Calculated properties

Compound & Symmetry & System & Theory & Result \\
\hline
As2 B3 Sb1 & Imm2, no. 44 & (010) biaxial strain, ε = +2.4% & r²SCAN & lowest optical phonon frequency at Γ (imaginary shown as negative) 145.4 cm-1; lattice thermal conductivity at 300 K, averaged over x, y and z 225.8 W m-1 K-1; isotropic average of the lattice thermal conductivity tensor at 300 K in the absence of isotopic disorder 280.2 W m-1 K-1 \\
P1 Sc4 Se3 & Pm-3m, no. 221 & (111) biaxial strain, ε = -1% & GGA-PBEsol & lowest optical phonon frequency at Γ (imaginary shown as negative) 71.60 cm-1 \\